DFT-PBEsol gives WN (space group C2/m, no. 12) a mass density of 15.30 g/cm^3, a nearest-neighbor distance averaged over all atoms of 2.069 angstrom, a lattice parameter along the a axis of 4.088 angstrom, a cell parameter along the b axis of 3.932 angstrom, a c-axis lattice parameter of 5.455 angstrom and a cell angle beta (conventional cell) of 101.7 degrees. When WN (hexagonal, P-6m2) is measured, the density is 15940 kg/m³.

DFT-PBE predicts that MnGa (space group Pm-3m, no. 221) has a formation energy of -0.04 eV atom⁻¹.